First-principles data

In1 Ir2 Nb2 (P4/mbm), (100) surface plane, 3.8-Å-thick slab
functional: BEEF-vdW
vacuum work function: 4.57 eV

Al2 Cu1 Ni3 (Cmmm), (100) surface plane, 5.2-Å-thick slab
functional: HSE12s
remark: doubtful: the k-mesh, or the interpolation on it, may be too coarse
vacuum work function: 4.45 eV